According to r²SCAN, the (11-20) surface of Y3Zr2Sn3 (P63/mcm) has a surface energy of 1.5 J/m².
At the r²SCAN level, a (101)-oriented surface of orthorhombic monocalcium aluminate (CaAl₂O₄) (Pmmn, No. 59) shows a surface energy of 1.4 J/m².
At the r²SCAN level, a (0001)-oriented surface of rhombohedral CsRb₂Bi₂Nb₃O₁₂ (R3̄m, No. 166) shows a surface energy of 0.1 J/m².
According to r²SCAN, the (0001) surface of Sc3PtIn2 (P-3m1) has a surface energy of 1.0 J/m².
According to r²SCAN, the (01-12) surface of MgRuS2 (P-3m1) has a surface energy of 1.0 J/m².
At the r²SCAN level, a (010)-oriented surface of orthorhombic Zn₁₅PdTe₁₅ (Pmn2₁, No. 31) shows a surface energy of 0.3 J/m².
According to r²SCAN, a (110)-oriented surface of tetragonal Ti₁₆N₁₅ (P4/mmm, No. 123) has a surface energy of 1.5 J/m².
According to r2SCAN+rVV10, a (102)-oriented surface of tetragonal Cu₄ZnGa₂GeS₈ (P4̄2m, No. 111) has a surface energy of 0.8 J/m².
At the r²SCAN level, a (001)-oriented surface of tetragonal Ti₃BeGe₄Sb₂ (P4/nmm, No. 129) shows a surface energy of 0.9 J/m².
At the r²SCAN level, a (011̄1)-oriented surface of trigonal Cu₄ScSe₄ (P3̄m1, No. 164) shows a surface energy of 0.2 J/m².
According to r2SCAN+rVV10, a (0001)-oriented surface of rhombohedral Ta₂WMo₂O₁₄ (R3̄m, No. 166) has a surface energy of 0.3 J/m².
According to r2SCAN+rVV10, a (112̄0)-oriented surface of wurtzite aluminum antimonide (P6₃mc, No. 186) has a surface energy of 0.7 J/m².
According to r2SCAN+U, a (010)-oriented surface of monoclinic Li₂FeAlO₄ (Pc, No. 7) has a surface energy of 1.5 J/m².
According to r²SCAN, the (10-2) surface of ScIn7Ge7O24(CO4) (P1) (remark: may be polar) has a surface energy of 1.1 J/m².
At the r2SCAN+rVV10 level, a (0001)-oriented surface of trigonal hafnium tungstate (HfW₂O₈) (P3̄1c, No. 163) shows a surface energy of 0.3 J/m².
At the r²SCAN level, a (022̄1)-oriented surface of rhombohedral Ni₁₃Pd₃B (R3̄m, No. 166) shows a surface energy of 2.2 J/m².
According to r2SCAN+rVV10, a (112̄0)-oriented surface of rhombohedral perovskite potassium niobate has a surface energy of 1.2 J/m².
At the r²SCAN level, a (331)-oriented surface of cubic NiZnAs (F4̄3m, No. 216) (spin-paired calculation) shows a surface energy of 1.1 J/m².
According to r²SCAN, a (145̄0)-oriented surface of rhombohedral Ga₃Al₄SbAs₆ (R3, No. 146) has a surface energy of 0.8 J/m².
According to r²SCAN, a (001)-oriented surface of triclinic La₈PdTa₆MoO₃₂ (P1, No. 1) has a surface energy of 1.0 J/m².
According to r²SCAN, the (110) surface of Pt2CuSi (Pnma) has a surface energy of 1.4 J/m².
At the r²SCAN level, a (21̄0)-oriented surface of triclinic La₅Th₃Ge₆ (P1, No. 1) shows a surface energy of 1.1 J/m².
According to r²SCAN, a (011)-oriented surface of triclinic Ta₃₅WN₁₈ (P1, No. 1) has a surface energy of 2.6 J/m².
At the r²SCAN level, a (010)-oriented surface of arsenopyrite-type FeAsSe (spin-paired calculation) shows a surface energy of 1.1 J/m².